Simulation summary

1. ordered In0.5Ga0.5As (Cm), +1.6% uniaxial strain along [010]: GGA-PBEsol maximum first-shell bond length around arsenic 2.650 Å, mean ε_trans -0.462 %
2. Al2Ga2N3As (Cm), +0.75% uniaxial strain along [001]: GGA-PBE maximum first-shell bond length around arsenic 2.308 Å, mean ε_trans -0.187 %
3. NbMo3As4 (Pm), -1% biaxial strain in the (001) plane: GGA-PBEsol maximum first-shell bond length around arsenic 2.926 Å, perpendicular strain ε_⊥ along the (001) normal 0.992 %
4. In3Al2As2Sb3 (Imm2): GGA-PBE maximum first-shell bond length around arsenic 2.703 Å
5. AlB3As4 (Imm2): r2SCAN+D3(BJ) maximum first-shell bond length around arsenic 2.144 Å
6. ordered In0.875Al0.125As (Pmm2), +3% biaxial strain in the (001) plane: r2SCAN meta-GGA maximum first-shell bond length around arsenic 2.685 Å, perpendicular strain ε_⊥ along the (001) normal -3.323 %
7. ordered In0.4Al0.6As (C2), -0.5% biaxial strain in the (001) plane: GGA-PBEsol maximum first-shell bond length around arsenic 2.631 Å, perpendicular strain ε_⊥ along the (001) normal 0.430 %
8. GaIn7P4As4 (Pmm2), -0.8% biaxial strain in the (001) plane: GGA-PBE maximum first-shell bond length around arsenic 2.658 Å, perpendicular strain ε_⊥ along the (001) normal 0.821 %
9. GaInPAs (Pmn21), +2% biaxial strain in the (001) plane: GGA-PBE maximum first-shell bond length around arsenic 2.690 Å, perpendicular strain ε_⊥ along the (001) normal -1.899 %
10. Al2In2NAs3 (Pm), -2.4% uniaxial strain along [100]: DFT-LDA maximum first-shell bond length around arsenic 2.647 Å, mean ε_trans 0.857 %
11. Al7P3As4 (C2), +1% biaxial strain in the (001) plane: GGA-PBE maximum first-shell bond length around arsenic 2.493 Å, perpendicular strain ε_⊥ along the (001) normal -0.753 %
12. Sn4AsF4Cl (Cm), at 4.5 GPa: rev-vdW-DF2 maximum first-shell bond length around arsenic 2.750 Å, relative change in volume ΔV/V_0 -13.20 %
13. arsenic(V) oxide (Fdd2): GGA-PBEsol maximum first-shell bond length around arsenic 1.779 Å
14. LiCa4GaAs4 (Cm), +1.6% uniaxial strain along [001]: GGA-PBE maximum first-shell bond length around arsenic 3.110 Å, mean ε_trans -0.383 %
15. AlIn2AsSb2 (Imm2), -3% biaxial strain in the (001) plane: GGA-PBE maximum first-shell bond length around arsenic 2.690 Å, perpendicular strain ε_⊥ along the (001) normal 3.051 %
16. Nb3AsP2 (C2): r2SCAN meta-GGA maximum first-shell bond length around arsenic 2.615 Å